Simulation summary

| Crystal | Space group | Functional | Result |
|---|---|---|---|
| CuCdFeSnO5 | Pmn21 | r2SCAN+U | density ρ 6.23 g cm⁻³; energy relative to competing phases 28 meV atom⁻¹ |
| VIrBe2 | Fm-3m | DFT-r2SCAN | E_form -0.41 eV per atom |
| HfRu2Te6 | Pnnm | r2SCAN+rVV10 | density ρ 8.48 g cm⁻³; energy relative to competing phases 194 meV atom⁻¹; cohesive energy (E_coh) 4.31 eV per atom; DOS at EF 0.40 per eV per atom |
| Zr4V5Mo3 | P-6m2 | DFT-r2SCAN | net magnetization 0.10 μ_B/atom |
| FeGa | P4/mmm | DFT-r2SCAN | energy gain ΔE of the spin-spiral (SS) state vs. the lowest collinear state 0.0 meV per magnetic atom; spin rotation per unit length along the spiral propagation direction 0 ° per nm; angle away from parallel or antiparallel alignment for the spiral's nearest rotating spins 0.00 °; fraction of the spin-twist energy cost canceled by competing exchange interactions 20 % |
| La2Cr2B3 | P-1 | DFT-r2SCAN | net magnetization 0.03 μ_B/atom |
| Y2RuO5 | P2_1/c | DFT-r2SCAN | E_form -2.81 eV per atom |
| ScZn2Ge3 | P3m1 | DFT-r2SCAN | average volume per atom 19.1 Å³/atom |
| Mo3CrC3 | Pmmn | DFT-r2SCAN | max. atomic moment 1.72 Bohr magnetons; magnetic polarization J 0.00 T; Fermi-level spin polarization magnitude 0.00 %; energy by which FM order is favored over the best competing order -88 meV per magnetic atom |
| YPd4Au7 | P-1 | DFT-r2SCAN | E_form -0.34 eV per atom |
| AuSn2SiAs3 | P1 | r2SCAN+rVV10 | average volume per atom 23.0 Å³/atom |
| Y2MoN3 | Cmcm | DFT-r2SCAN | density ρ 6.61 g cm⁻³; energy relative to competing phases 233 meV atom⁻¹; cohesive energy (E_coh) 6.00 eV per atom |